rMGGAC predicts that C2InPTa4 (space group P-6m2) has a DOS within ~0.4 eV of EF of 0.356 states/eV per atom.
hybrid DFT (HSE06) predicts that a neutral missing Ag atom (site 5 of 7) in Ag14AuZn (space group Amm2) (calculated in a cell of 32 atoms) has a DOS within ~0.4 eV of EF of 0.206 states/eV per atom.
WC gives Ge3LaPt (space group Fmm2) a DOS within ~0.4 eV of EF of 0.286 states/eV per atom.
DFT (r2SCAN) gives Ga5O8Zn (space group I-4m2) a DOS within ~0.4 eV of EF of 0.079 states/eV per atom.
MVS gives a neutral Ca interstitial in Ca3Sn (space group P63/m) (24-atom cell) a DOS within ~0.4 eV of EF of 0.521 states/eV per atom.
DFT (r2SCAN) gives a neutral missing Ca atom (3-fold site) in Ag2Ca4Sr (space group P21/m) (calculated in a cell of 28 atoms) a DOS within ~0.4 eV of EF of 0.816 states/eV per atom.
r2SCAN+rVV10 predicts that neutral W on the Mo site in Al3MoN6W2 (space group P3m1) (calculated in a cell of 48 atoms) (remark: doubtful: the cells may differ in a second way, such as a distortion that only some of them made, so their differences needn't come from the stated change) has a DOS within ~0.4 eV of EF of 0.293 states/eV per atom, a cell spin magnetic moment of 0.000 μ_B and a largest atomic spin magnetic moment of 0.000 μ_B.
hybrid DFT (HSE06) predicts that Al substituting for Si in AgGeSi2Sr2 (space group Fmmm) (1 of 8 replaced) has a DOS within ~0.4 eV of EF of 0.191 states/eV per atom.
rev-vdW-DF2 gives Pd4Ag2Cu3 (space group C2/m) a DOS within ~0.4 eV of EF of 0.541 states/eV per atom.
optB88-vdW predicts that SrRh6SbAs3 (space group P-6m2) has a DOS within ~0.4 eV of EF of 0.525 states/eV per atom.
HISS gives Ge substituting for Si (10-fold site) in Y5Si3 (space group Fmmm) (1 in 12) a DOS within ~0.4 eV of EF of 0.712 states/eV per atom.
optPBE-vdW predicts that a neutral Ni vacancy (site 4 of 4) in Ni9Ga2As (space group P4/mmm) (48-atom cell) has a DOS within ~0.4 eV of EF of 0.927 states/eV per atom, an electron spin polarization in an energy window around EF of -6.24 %, a cell spin magnetic moment of 2.037 μ_B and a largest atomic spin magnetic moment of 0.115 μ_B.
DFT (r2SCAN) gives a neutral missing Ga atom in CuGa2Hf6 (space group P-62m) (calculated in a cell of 27 atoms) a DOS within ~0.4 eV of EF of 0.871 states/eV per atom.
DFT-PBEsol predicts that a sheet of CrMnSe4 has a DOS within ~0.4 eV of EF of 0.488 states/eV per atom, an electron spin polarization in an energy window around EF of 45.74 % and a largest atomic spin magnetic moment of 2.842 μ_B.
HSE12s gives La substituting for Hf (13-fold site) in Hf5Te4 (space group I4/m) (dopant: La, 10%) a DOS within ~0.4 eV of EF of 0.551 states/eV per atom.
DFT (r2SCAN) gives Ca3CuIn3Si2 (space group P31m) a DOS within ~0.4 eV of EF of 0.237 states/eV per atom.
MGGAC gives neutral C at an interstitial site in CuS3SeSn2 (space group R-3m) (calculated in a cell of 28 atoms) a DOS within ~0.4 eV of EF of 0.175 states/eV per atom.
DFT (r2SCAN) gives a neutral missing O atom (site 2 of 4) in O8Ru3Ti (space group P2/m) (calculated in a cell of 48 atoms) a DOS within ~0.4 eV of EF of 0.541 states/eV per atom.
HSE12s gives Pd substituting for Cu (site 3 of 3) in Cu2C3S3 (space group P-1) (1 in 8) (remark: doubtful: it relaxed to a cell whose proportions differ from the given one's by over 8%) a DOS within ~0.4 eV of EF of 0.168 states/eV per atom.
hybrid DFT (HSE06) gives Sn substituting for Fe in Al6Fe (space group Cmcm) (1 of 4 replaced) a DOS within ~0.4 eV of EF of 0.333 states/eV per atom.
OFR2 predicts that MnAl12 (space group Im-3) has a DOS within ~0.4 eV of EF of 0.307 states/eV per atom.
hybrid DFT (HSE06) predicts that Pb substituting for Ag in AgAl3Ba2Zn4 (space group P-4m2) (1 of 4 replaced) has a DOS within ~0.4 eV of EF of 0.434 states/eV per atom.
DFT-PBEsol gives Nb substituting for Ta (site 3 of 3) in C7Ta6V (space group R-3m) (dopant: Nb, 4.17%) (remark: doubtful: the cells may differ in a second way, such as a distortion that only some of them made, so their differences needn't come from the stated change) a DOS within ~0.4 eV of EF of 0.347 states/eV per atom.
hybrid DFT (HSE06) predicts that Au substituting for Cu in Cu4Ni4Sr3 (space group I-42m) (1 of 12 replaced) has a DOS within ~0.4 eV of EF of 0.257 states/eV per atom.